First-principles data

formula, symmetry, method, theoretical band gap [eV]
Ag5BiSe4, P2/m, HSE, 0.46